According to DFT-r2SCAN, a Zn atom (bonded to 4 O; 3.87 Å from the defect) at an O vacancy (charge 0; the missing O was bonded to 2 Ga and 1 Zn; nearest metals Ga at 1.2 Å, Ga at 1.5 Å, Zn at 2.7 Å, Ga at 3.5 Å and Zn at 3.6 Å) in gallium zinc oxide (amorphous, 2 Ga per 1 Zn) (remark: not checked against measurements; a learned potential made the glass; includes a lasting rearrangement of the glass; with the core hole its sign may differ) has an initial-state Zn 1s core-level shift (CLS) from the mean Zn binding energy in the defect-free film of 0.12 eV and a Zn 1s binding energy shift in the initial-state approximation, relative to the same atom without the defect of 0.07 eV.

According to transition-state theory on r²SCAN+rVV10, the reaction Al-O + NH3 → Al-NH2 + H-O of one molecule with one Al-O bond in amorphous Al3O3N (at one 1.78 Å bond picked for a low transition state and for a low product, with the attacked Al bonded to 4 O and 1 N, and the leaving O to 3 Al at angles of 131° and 134° to the bond) (remark: not checked against measurements; a learned potential made the glass; other bonds change too; includes the molecule's move from another atom, where it may react more easily; the attacked bond doesn't fully break; no tunnelling or back reaction) has a lg A at 25 °C (prefactor A in s⁻¹, incl. ZPVE contribution) of 15.1, a lg A at 400 °C (prefactor A in s⁻¹, incl. ZPVE contribution) of 14.1 and a lg A at 900 °C (prefactor A in s⁻¹, incl. ZPVE contribution) of 13.8.

At the r²SCAN on HSE06 geometries level, cadmium replacing silicon in 4H-carborundum (4H polytype, charge 0, spin 1, on the hexagonal site of Si, about Cs symmetry, nucleus: C with 3 Si at 1.84 to 1.86 Å and 1 Cd at 2.20 Å, with the most spin, mean of 3 alike) (remark: in a test radical the isotropic part was over 25% off the all-electron value) shows an isotropic ¹³C hyperfine coupling constant of 29.1 MHz and a ¹³C anisotropic hyperfine parameter b (A∥ = a + 2b) of 18.6 MHz.

According to r²SCAN+rVV10 on r²SCAN geometries, (01$\bar{1}$2) cleavage through a layer of substitutional Sc on Al sites in Al$_{2}$O$_{3}$ (aluminum(III) oxide) [R$\bar{3}$c, no. 167] (corundum-type structure, 2.05 Sc per nm² or 1 per 2 primitive cells of the plane, neutral cell, cut between atomic planes 1.35 Å apart, with O outermost on both sides) (remark: not checked against measurements) has a change in rigid work of separation per Sc atom relative to the pure crystal of -0.88 eV, a peak cohesive stress in unrelaxed cleavage, approximated by the stress at r2SCAN's peak-stress opening of 41.7 GPa and a relative shift of the maximum traction from the pure-crystal value, estimated at the opening of maximum traction in r2SCAN of -5.9 %.

At the DFT-HSE06 level, the complex formed by silver replacing zinc and magnesium replacing zinc in wurtzite zinc monoxide (charge 0, spin 1/2, about C1 symmetry, nucleus: Ag with 4 O at 2.08 to 2.29 Å, part of the defect and with the most spin) (remark: transition-metal guests' couplings missed their lab check; the orbital term is left out, and may be large) shows an isotropic component of the silver-107 hyperfine tensor of 59.0 MHz and an axial component b of the ¹⁰⁷Ag hyperfine tensor (A$_{∥}$ = A$_{iso}$ + 2b) of -26.3 MHz.

At the PBEsol on HSE06 geometries level, the complex formed by arsenic replacing nitrogen and manganese replacing gallium in wurtzite gallium mononitride [P6$_{3}$mc, no. 186] (charge +1, spin 3/2, about Cs symmetry, nucleus: Ga with 4 N at 1.94 to 1.98 Å, 3.29 Å from the atom with the most spin, mean of 2 alike) (remark: the isotropic part lacks core polarization) shows an isotropic hyperfine parameter a(⁶⁹Ga) of 36.1 MHz and a dipolar hyperfine coupling T(⁶⁹Ga) (A∥ = A$_{iso}$ + 2T) of 1.98 MHz.

At the rev-vdW-DF2 level, the reaction CH$_{3}$O* → CH$_{3}$* + O* on Al-terminated D023-ZrAl$_{3}$(110) (remark: not checked against measurements) shows a surface reaction energy ΔE, each adsorbate in its own cell of -0.94 eV.

According to r²SCAN+rVV10, the etch step *Al + *NH2 + HBr(g) → *Al-Br + NH3(g) (HBr turning NH2 into NH3; once the site has reacted with 1 HBr) on OH- and H-covered (10$\bar{1}$0) face of AlN (one OH on each topmost aluminum, one H on each topmost nitrogen) (in-plane cell area of 0.93 nm²) (remark: the surface is metastable, as it has a lower form) has a vibrational zero-point energy of the separated products relative to that of the separated reactants of 0.05 eV.

According to r²SCAN+rVV10 on rev-vdW-DF2 geometries, an ordered monolayer of the alkyne C10H18 (R-C≡CH → RCC* + ½ H2, R = octyl) on clean tantalum (110) surface (5.21 × 10¹⁴ molecules/cm², 2 per cell) (remark: not checked against measurements) has an energy of reaction per attached molecule starting from the unfunctionalised substrate and the gas (negative if downhill) of -4.72 eV and a Φ$_{bare}$ of 5.00 eV.

At the DFT-HSE06 level, interstitial Au in rutile SnO2 [P42/mnm] (in the lowest form on its migration path) (remark: not checked against measurements) shows a relaxation volume (charge state +3, electron reservoir at the VBM) of 17.5 Å^3 and a relaxation volume for q = +3, E$_{F}$ at the CBM of 43.9 Å^3.

At the r²SCAN+rVV10 level, a ferroelectric o-phase (Pca21) Hf$_{0.5}$Zr$_{0.5}$O$_{2}$ (001) layer between two grounded Ti-terminated TiN (111) contacts (8 cation planes thick, ordered alloy, rock-salt TiN strained to fit the film, abrupt single-domain model, polarization counted from cubic fluorite, with 1/2 O removed and 1/2 F added for each outermost cation at its top interface, polarized toward the top interface, at the interface that the polarization points away from) (remark: not checked against measurements) shows a surface density of contacts between the film's O and the electrode's Ti of 22.7 per nm², a shortest contact distance between film O and electrode Ti atoms of 2.08 Å, an average O(film)–Ti(electrode) bond length of 2.16 Å, a surface density of contacts between the film's Zr and the electrode's Ti of 13.9 per nm², a shortest contact distance between film Zr and electrode Ti atoms of 2.91 Å and an average Zr(film)–Ti(electrode) bond length of 3.47 Å.

According to HSE06+D3(BJ)//r²SCAN+rVV10, 6-atom Co cluster on α-cristobalite SiO$_{2}$(101) with 4.9 Cl per 100 Å² (putative global minimum, unreacted with the surface) (remark: the same calculation in r2SCAN+rVV10 missed its lab check; an atom lies within the surface; includes the cost of raising sunken adatoms to the surface; rests on an intact structure that is metastable against reacting with the surface) has an energy gain per atom on clustering of isolated adatoms (positive if clustering is favourable) of 1.64 eV.